formula & space group & system & method & remark & phonon-limited resistivity at 300 K [μΩ cm] & expt. \\
\hline
anti-rutile NTi$_2$ & - & (001) in-plane biaxial strain of +1.2% & PBEsol & - & 23 & - \\
WC-type NV & - & - & PBEsol & doubtful & 19 & NV (fcc, Fm-3m): resistivity 85 μΩ cm \\
B2 AlRh & - & - & PBEsol & - & 4 & - \\
Hf2TiC3 & P-3m1 & - & PBEsol & - & 15 & - \\